When MoO2Cl2 adsorbed on a full inhibitor layer of butanethiol (bound by BuSH + F* → C4H9S* + HF; 4.2 per nm²) on amorphous HfO2 surface with 6.7 F atoms per nm² (1.19 nm² cell, gas at 10 Pa) is calculated with transition-state theory on r²SCAN+rVV10 (remark: not checked against measurements; one patch of a glass that a learned potential made; the slab has a lower form; with estimated vibrations), the log10 of the equilibrium fractional coverage by the intact molecule, ignoring reactions (400 °C) is -7.1. When bis(acetylacetonato)dicarbonylruthenium adsorbed on a full inhibitor layer of bis(dimethylamino)dimethylsilane (bound by SiMe2(NMe2)2 → SiC6H17N2* + ½ H2; 1.9 per nm²), less one molecule per cell, on Ru(0001) (clean surface) (1.57 nm² cell, gas at 10 Pa) is calculated with transition-state theory on rev-vdW-DF2//r²SCAN+rVV10 (remark: not checked against measurements; with estimated vibrations), the log10 of the equilibrium fractional coverage by the intact molecule, ignoring reactions (250 °C) is 0.0. When bis(ethylcyclopentadienyl)ruthenium adsorbed on a full inhibitor layer of diethyl disulfide (bound by Et2S2 → 2 C2H5S*; 2.8 per nm²), less one molecule per cell, on clean (100) surface of TiN (1.78 nm² cell, gas at 10 Pa) is calculated with transition-state theory on r²SCAN+rVV10 (remark: not checked against measurements; with estimated vibrations), the log10 of the equilibrium fractional coverage by the intact molecule, ignoring reactions (250 °C) is -7.6. When MoCl5 adsorbed on Si(100)-(2×1), with one Cl on each dimer atom (1.18 nm² cell, gas at 10 Pa) is calculated with transition-state theory on rev-vdW-DF2//r²SCAN+rVV10 (remark: not checked against measurements), the log10 of the equilibrium fractional coverage by the intact molecule, ignoring reactions (250 °C) is -10.0. When WF6 adsorbed on a full inhibitor layer of butanethiol (bound by BuSH → C4H9S* + ½ H2; 6.1 per nm²) on bare W(110) (1.48 nm² cell, gas at 10 Pa) is calculated with transition-state theory on optB88-vdW//r²SCAN+rVV10 (remark: not checked against measurements; the adsorbed precursor is ionized, so this holds only at about one per cell; with estimated vibrations), the log10 of the equilibrium fractional coverage by the intact molecule, ignoring reactions (400 °C) is -5.5. When H2 adsorbed on amorphous SiO2 with 4.1 OH per nm², carrying the product of O-H* + Mo(MeCp)(CO)2(NO) → O-Mo(CO)2(NO)* + MeCpH (1.45 nm² cell, gas at 10 Pa) is calculated with transition-state theory on rev-vdW-DF2//r²SCAN+rVV10 (remark: not checked against measurements; one patch of a glass that a learned potential made; the slab has a lower form), the log10 of the equilibrium fractional coverage by the intact molecule, ignoring reactions (250 °C) is -8.3. When H2 adsorbed on wurtzite CoO(0001) with 5.7 bridging OH per nm² (a model of cobalt's native oxide), carrying the product of MoO2Cl2 → MoO2Cl* + Cl* (1.40 nm² cell, gas at 10 Pa) is calculated with transition-state theory on r²SCAN+rVV10 (remark: not checked against measurements), the log10 of the equilibrium fractional coverage by the intact molecule, ignoring reactions (250 °C) is -7.1. We ran transition-state theory on rev-vdW-DF2//r²SCAN+rVV10 on B2H6 adsorbed on Si0.5Ge0.5(100)-(2×1), with one H on each dimer atom (1.22 nm² cell, gas at 10 Pa) (remark: not checked against measurements; one random arrangement of the alloy) and found that its log10 of the equilibrium fractional coverage by the intact molecule, ignoring reactions (250 °C) is -8.7. We ran transition-state theory on r²SCAN+rVV10 on MoO2Cl2 adsorbed on a full inhibitor layer of butanethiol (bound by BuSH → C4H9S* + ½ H2; 5.9 per nm²), less one molecule per cell, on Mo(110) (clean surface) (1.54 nm² cell, gas at 10 Pa) (remark: not checked against measurements; it binds more strongly between the inhibitors; the adsorbed precursor is ionized, so this holds only at about one per cell; with estimated vibrations) and found that its log10 of the equilibrium fractional coverage by the intact molecule, ignoring reactions (400 °C) is -5.3. We ran transition-state theory on HSE06-D3(BJ)//r²SCAN+rVV10 on bis(acetylacetonato)dicarbonylruthenium adsorbed on amorphous TiO2 with 4.1 OH per nm² (1.46 nm² cell, gas at 10 Pa) (remark: not checked against measurements; a lower, reacted state exists; one patch of a glass that a learned potential made) and found that its log10 of the equilibrium fractional coverage by the intact molecule, ignoring reactions (250 °C) is -3.2. We ran transition-state theory on ωB97M-V//r²SCAN+rVV10 on tetrakis(ethylmethylamido)hafnium adsorbed on β-Si3N4(0001) terminated with 6.0 Cl/nm² and 6.0 NH/nm² (1.50 nm² cell, gas at 10 Pa) (remark: not checked against measurements) and found that its log10 of the equilibrium fractional coverage by the intact molecule, ignoring reactions (250 °C) is -8.2. When bis(ethylcyclopentadienyl)ruthenium adsorbed on a full inhibitor layer of acetic acid (bound by AcOH + OH* → C2H3O2* + H2O; 4.1 per nm²) on OH-terminated a-MoO3 (4.1 OH/nm²) as a model for molybdenum native oxide (1.46 nm² cell, gas at 10 Pa) is calculated with transition-state theory on r²SCAN+rVV10 (remark: not checked against measurements; a structure isn't fully relaxed; its electronic state is in doubt; one patch of a glass that a learned potential made; the reference layer relaxed to a lower form; with estimated vibrations), the log10 of the equilibrium fractional coverage by the intact molecule, ignoring reactions (250 °C) is -8.5. We ran transition-state theory on ωB97M-V//r²SCAN+rVV10 on H2 adsorbed on amorphous Al2O3 with 7.2 OH per nm², carrying the product of O-H* + RuCpEt(CO)2 → O-RuEt(CO)2* + CpH (1.11 nm² cell, gas at 10 Pa) (remark: not checked against measurements; one patch of a glass that a learned potential made; the precursor's own reaction is doubtful; the slab has a lower form) and found that its log10 of the equilibrium fractional coverage by the intact molecule, ignoring reactions (250 °C) is -7.5. We ran transition-state theory on optB88-vdW//r²SCAN+rVV10 on HfCl4 adsorbed on a full inhibitor layer of butanal (bound by butanal → C4H7O* + ½ H2; 5.4 per nm²) on Pt(111) (clean surface) (1.67 nm² cell, gas at 10 Pa) (remark: not checked against measurements; the adsorbed precursor has a lower state, perhaps behind a barrier; the reference layer relaxed to a lower form; with estimated vibrations) and found that its log10 of the equilibrium fractional coverage by the intact molecule, ignoring reactions (250 °C) is -8.6. We ran transition-state theory on rev-vdW-DF2//r²SCAN+rVV10 on HfCl4 adsorbed on a full inhibitor layer of trimethoxy(propyl)silane (bound by Si(nPr)(OMe)3 + H* → SiC5H13O2* + CH4O; 2.0 per nm²) on amorphous WO3 with 4.1 OH per nm² (a model of tungsten's native oxide) (1.46 nm² cell, gas at 10 Pa) (remark: not checked against measurements; one patch of a glass that a learned potential made; with estimated vibrations) and found that its log10 of the equilibrium fractional coverage by the intact molecule, ignoring reactions (250 °C) is -7.4. We ran transition-state theory on optB88-vdW//r²SCAN+rVV10 on HfCl4 adsorbed on a full inhibitor layer of butanethiol (bound by BuSH → C4H9S* + ½ H2; 5.9 per nm²) on Cu(100) (clean surface) (1.01 nm² cell, gas at 10 Pa) (remark: not checked against measurements; with estimated vibrations) and found that its log10 of the equilibrium fractional coverage by the intact molecule, ignoring reactions (250 °C) is -9.1.